Simulation summary

- chalcopyrite copper aluminum sulfide (No. 122): vdW-DF-cx E_f -0.85 eV per atom